Calculated properties

At the hybrid DFT (HSE06) level, a neutral missing copper atom in rhombohedral CaCuZnAl (R3m) (32-atom cell, from the pure elements) (remark: doubtful: it includes the strain energy of another functional's geometry) shows a defect formation energy of 0.87 eV.